{"formula": "excess Bi atom in non-crystalline Si₃N₄", "case": "net charge 0, mean of per-cell minimum-energy sites", "xc": "DFT-r2SCAN", "remark": "this method missed its lab check; a learned potential made the glass; the guest binds to a flaw of the glass in some cells; charge or spin leaves the guest in some cells", "distance from Bi to its nearest atom [Å]": 2.33}
{"formula": "W", "sg": "Im3̄m, #229", "case": "Bi solute substituting for W at the screw dislocation with Burgers vector 1/2⟨111⟩, Burgers vector b = 1/2⟨111⟩, ξ = ⟨111⟩, linear defect density of 1 per 8.2 Å", "xc": "DFT-PBEsol", "distance from Bi to its nearest atom (at the core) [Å]": 2.75, "Löwdin charge of Bi (at the core) [e]": 0.03, "distance of its best site from the core's centre [Å]": 1.5, "excess Voronoi volume of its best site in the clean core [%]": 3.4}
{"formula": "an extra Bi atom in organosilicate glass (SiCOH) with one methyl group to each Si", "case": "charge +2, mean over cells' lowest sites", "xc": "DFT-r2SCAN", "remark": "this method missed its lab check; the glass is a bond-switching model", "distance from Bi to its nearest atom [Å]": 2.39}